{"formula": "La₀.₈₇₅Y₀.₁₂₅VO₃", "sg": "P2₁/c, no. 14", "case": "random-alloy phase", "xc": "r2SCAN+U", "mixing enthalpy [meV/atom]": 7.6, "interaction parameter Ω [eV per shared site]": 0.349, "net spin magnetic moment per atom [μB/atom]": 0.00, "density ρ [g cm⁻³]": 6.37, "excess volume relative to Vegard's law [%]": 0.3}
{"formula": "MoS1.767Te0.233", "sg": "P63/mmc", "case": "random alloy", "xc": "r2SCAN+rVV10", "formation energy from the elements [eV/atom]": -0.9}
{"formula": "RhSnS", "sg": "P21/c", "case": "F on S's site, in the growth that favours it most", "xc": "r2SCAN with HSE06 band edges", "remark": "further charges may be stable", "E_f(q = +1, E_F = E_VBM) [eV]": 2.06, "E_f(q = 0, E_F = E_VBM) [eV]": 1.67, "E_f(q = -1, E_F = E_VBM) [eV]": 1.88}
{"formula": "HgP2", "sg": "R3m", "case": "(0001) surface, ending in Hg over P and, on the other side, ending in P over P and Hg", "xc": "r2SCAN+rVV10", "averaged surface energy E_surf [J m-2]": 0.24, "work of cleavage [meV Å⁻²]": 29.9, "offset of occupied surface levels above the VB edge [eV]": 0.59, "azimuthally averaged mean surface stress (tensile > 0) [N/m]": 0.0}
{"formula": "C₄H₅AgN₂", "sg": "P2₁/c, no. 14", "case": "oxygen incorporated on the nitrogen sublattice, Wyckoff position 4e at (0.34, 0.75, 0.36), chemical potentials fixed by the host's decomposition products", "xc": "r2SCAN+rVV10 with HSE06 band edges", "remark": "further charges may be stable", "E_f(q = +1, E_F = E_VBM) [eV]": 1.12, "E_f(q = 0, E_F = E_VBM) [eV]": 3.65, "E_f(q = -1, E_F = E_VBM) [eV]": 6.01}
{"formula": "orthorhombic RuMoP(210) surface", "case": "P termination above Mo", "xc": "r²SCAN", "displacement of surface phosphorus atoms away from the middle of the slab [Å]": -0.12}
{"formula": "Zr3AlN", "sg": "Cmcm", "case": "(010) surface, ending in half a plane of Al over 2 Zr", "xc": "r²SCAN", "displacement of surface aluminum atoms away from the middle of the slab [Å]": 0.00}
{"formula": "BeGeN2", "sg": "Pna21", "case": "Be vacancy", "xc": "r2SCAN with HSE06 band edges", "remark": "further charges may be stable", "number of unpaired spins in charge state +3": 1, "number of unpaired spins in charge state +2": 0.00, "number of unpaired spins in charge state +1": 3, "number of unpaired spins in charge state 0": 2, "number of unpaired spins in charge state -1": 1, "number of unpaired spins in charge state -2": 0.00}
{"formula": "BeAg₂GeS₄", "sg": "I4̄, no. 82", "case": "iron incorporated on the germanium sublattice", "xc": "r2SCAN with HSE06 band edges", "remark": "further charges may be stable", "0–0 transition energy for electron capture starting from charge state 0 [eV]": 1.78, "relaxation energy E_rel (electron capture, initial charge 0) [eV]": 0.13, "PL band maximum ħω_max for radiative capture of a CBM electron in charge state 0 [eV]": 1.65, "emission linewidth at 300 K for electron capture by the 0 charge state [eV]": 0.19}
{"formula": "Nb₃SICl₆", "sg": "P3m1, no. 156", "xc": "r2SCAN+rVV10", "formation energy from the elements [eV/atom]": -1.5}
{"formula": "SrZrB₂O₆(0001) surface", "sg": "R3̄, no. 148", "case": "a half-occupied layer of Sr termination above BO₃", "xc": "r²SCAN", "displacement of surface strontium atoms away from the middle of the slab [Å]": -0.71}
{"formula": "La₁.₅Y₀.₅BiO₂", "sg": "I4/mmm, no. 139", "case": "random-alloy phase", "xc": "r²SCAN", "mixing enthalpy [meV/atom]": 3.0, "interaction parameter Ω [eV per shared site]": 0.040, "density ρ [g cm⁻³]": 7.13, "excess volume relative to Vegard's law [%]": 1.0}
{"formula": "NiF₃(101̄1) surface", "sg": "R3̄, no. 148", "case": "F termination above Ni, from the bulk band edges", "xc": "r2SCAN+U", "remark": "The electron affinity lies outside the usual range, so it may be wrong", "IP [eV]": 9.8}
{"formula": "Ca₂B₆O₁₁", "sg": "P2₁/c, no. 14", "xc": "r²SCAN", "formation energy from the elements [eV/atom]": -2.9, "measured": "Ca2B6O11 (phase not stated): formation enthalpy -1290 kcal/mol (single crystal, 298 K)"}
{"formula": "O1-NiO₂", "case": "carbon incorporated on the oxygen sublattice", "xc": "r2SCAN+rVV10 with HSE06 band edges", "remark": "further charges may be stable", "acceptor level (0/-1) above E_v [eV]": 1.80, "acceptor level (0/-1) below E_c [eV]": 0.68}
{"formula": "Ba₄B₂ON₄(310) surface", "sg": "Cmce, no. 64", "case": "N termination above Ba, from the bulk band edges", "xc": "r²SCAN", "electron affinity [eV]": -0.7}